{"formula": "AsB₂N", "sg": "No. 12", "case": "(0 1 0)-oriented surface, 3.9 Å thick", "xc": "DFT-r2SCAN", "density of states within about 0.2 eV of the Fermi level [states/eV per atom]": 0.197}